Computed values

## ordered Si₀.₅Ge₀.₂₅Sn₀.₂₅ (space group Fmm2, orthorhombic), (010)-oriented surface, slab thickness 4.8 Å, H-passivated
EV93 results
IP: 4.6 eV

## ThP₂S₆ (space group P4₂/m, tetragonal), (101)-oriented surface, film 11.3 angstroms in thickness
hybrid DFT (HSE06) results
IP: 7.1 eV

## Pd₃Zn₂O₈ (palladium zinc oxide) (space group C2/m, monoclinic), (110)-oriented surface, film 10.0 angstroms in thickness
rMS-RPBEl results
IP: 6.1 eV

## InSbSe (space group Pm, monoclinic), 2D slab, 1L nanosheet
r2SCAN+D3(BJ) results
remark: doubtful
IP: 5.4 eV

## MgBe2P2 (space group P-3m1), (10-11) surface, 14.0 Å film
DFT (r2SCAN) results
IP: 4.3 eV

## RbMgCrBr₆ (rubidium magnesium chromium bromide) (space group P312, trigonal), (112̄0)-oriented surface, film 13.3 angstroms in thickness
r2SCAN+rVV10 results
IP: 6.9 eV

## ordered In₀.₆Ga₀.₄P (space group C2, monoclinic), (100)-oriented surface, film 9.0 angstroms in thickness
DFT (r2SCAN) results
IP: 4.7 eV

## ordered Cd₀.₂Hg₀.₈S₀.₂Se₀.₈ (space group Imm2, orthorhombic), (100)-oriented surface, film 8.6 angstroms in thickness
optB88-vdW results
IP: 5.7 eV

## LaMnSbO6 (space group P312), (11-20) surface, 7.7 Å film
hybrid DFT (HSE06) results
IP: 7.5 eV

## InAlBi2 (space group I-42d), (110) surface, 7.0 Å film
rev-vdW-DF2 results
IP: 4.5 eV

## K₂SCl₆ (space group C2/m, monoclinic), (110)-oriented surface, film 11.1 angstroms in thickness
DFT (PBEsol) results
IP: 6.4 eV

## Rb4NiO4 (space group C2/m), (010) surface, 12.7 Å film
DFT (r2SCAN) results
IP: 3.3 eV